{"compound": "a C dangling bond (backed by three Si) near the interface of nitrided SiO2 on 4H-SiC(11-20)", "system": "0.8 Å into the 4H-SiC from interface 1", "method": "HSE06", "remark": "one site in one model; shallow levels aren't counted", "most stable defect charge state at the valence-band edge of 4H-SiC [e]": 0.00, "most stable charge state when EF lies at the CBM of 4H-SiC [e]": -1}